amorphous SiO2 with 4.1 OH/nm², HfCl4 adsorbed on a full inhibitor layer of butanoic acid (bound by nPrCOOH + OH* → C4H7O2* + H2O; 3.4 per nm²), 1.45 nm² cell
functional: transition-state theory on HSE06-D3(BJ)//r2SCAN+rVV10
remark: not checked against measurements; one patch of a glass that a learned potential made; the slab has a lower form; with estimated vibrations
Arrhenius activation energy for molecular desorption (250 °C): 1.65 eV
log10[k_des,mol (s⁻¹)] at 150 °C: -1.7
log10[k_des,mol (s⁻¹)] at 250 °C: 2.1
log10[k_des,mol (s⁻¹)] at 350 °C: 4.6

pristine Ru(0001), HfCl4 adsorbed on a full inhibitor layer of 1,2,4-triazole (bound by triazole → C2H3N3*; 3.8 per nm²), less one molecule per cell,, 1.57 nm² cell
functional: transition-state theory on r2SCAN+rVV10
remark: not checked against measurements; with estimated vibrations
Arrhenius activation energy for molecular desorption (250 °C): 2.74 eV
lg(A/s⁻¹) for desorption of the undissociated molecule, T = 250 °C: 17.6
log10[k_des,mol (s⁻¹)] at 150 °C: -15.1
log10[k_des,mol (s⁻¹)] at 250 °C: -8.8
log10[k_des,mol (s⁻¹)] at 350 °C: -4.6

a-Si3N4 surface bearing 4.3 NH2 groups and 4.3 NH groups per nm², (dimethylamino)dimethyl(octyl)silane adsorbed, 2.33 nm² cell
functional: transition-state theory on rev-vdW-DF2//r2SCAN+rVV10
remark: not checked against measurements; one patch of a glass that a learned potential made; the slab has a lower form
Arrhenius activation energy for molecular desorption (250 °C): 0.85 eV
log10[k_des,mol (s⁻¹)] at 150 °C: 10.0
log10[k_des,mol (s⁻¹)] at 250 °C: 12.0

pristine W(110), tetraisopropoxohafnium adsorbed on a full inhibitor layer of bis(dimethylamino)dimethylsilane (bound by SiMe2(NMe2)2 → SiC4H12N* + C2H6N*; 1.3 per nm²), 1.48 nm² cell
functional: transition-state theory on r2SCAN+rVV10
remark: not checked against measurements; with estimated vibrations
Arrhenius activation energy for molecular desorption (250 °C): 0.86 eV
lg(A/s⁻¹) for desorption of the undissociated molecule, T = 250 °C: 19.9
log10[k_des,mol (s⁻¹)] at 150 °C: 9.6
log10[k_des,mol (s⁻¹)] at 250 °C: 11.6
log10[k_des,mol (s⁻¹)] at 350 °C: 12.9

amorphous HfO2 with 6.7 OH/nm², 1,2-ethanedithiol adsorbed, 1.19 nm² cell
functional: transition-state theory on HSE06-D3(BJ)//r2SCAN+rVV10
remark: not checked against measurements; one patch of a glass that a learned potential made
Arrhenius activation energy for molecular desorption (250 °C): 1.26 eV
log10[k_des,mol (s⁻¹)] at 150 °C: 2.2
log10[k_des,mol (s⁻¹)] at 250 °C: 5.1
log10[k_des,mol (s⁻¹)] at 350 °C: 7.0
log10[k_des,mol (s⁻¹)] at 450 °C: 8.4

pristine Mo(110), Mo(CO)6 adsorbed on a full inhibitor layer of 1,2,4-triazole (bound by triazole → C2H3N3*; 2.6 per nm²), 1.54 nm² cell
functional: transition-state theory on r2SCAN+rVV10
remark: not checked against measurements; with estimated vibrations
Arrhenius activation energy for molecular desorption (250 °C): 0.52 eV
lg(A/s⁻¹) for desorption of the undissociated molecule, T = 250 °C: 16.4
log10[k_des,mol (s⁻¹)] at 150 °C: 10.2
log10[k_des,mol (s⁻¹)] at 250 °C: 11.4
log10[k_des,mol (s⁻¹)] at 350 °C: 12.2

amorphous Al2O3 with 7.2 OH/nm², WOCl4 adsorbed, 1.11 nm² cell
functional: transition-state theory on r2SCAN+rVV10
remark: not checked against measurements; includes a surface proton's move; one patch of a glass that a learned potential made; the slab has a lower form
Arrhenius activation energy for molecular desorption (250 °C): 1.64 eV
lg(A/s⁻¹) for desorption of the undissociated molecule, T = 250 °C: 18.0
log10[k_des,mol (s⁻¹)] at 150 °C: -1.5
log10[k_des,mol (s⁻¹)] at 250 °C: 2.3
log10[k_des,mol (s⁻¹)] at 350 °C: 4.8
log10[k_des,mol (s⁻¹)] at 450 °C: 6.6

pristine (100) surface of TiN, Mo(C6H6)2 adsorbed on a full inhibitor layer of acetylacetone (enol) (bound by Hacac → C5H7O2* + ½ H2; 3.4 per nm²), 1.78 nm² cell
functional: transition-state theory on rev-vdW-DF2//r2SCAN+rVV10
remark: not checked against measurements; a structure isn't fully relaxed; its electronic state is in doubt; with estimated vibrations
Arrhenius activation energy for molecular desorption (250 °C): 0.40 eV
log10[k_des,mol (s⁻¹)] at 150 °C: 11.6
log10[k_des,mol (s⁻¹)] at 250 °C: 12.6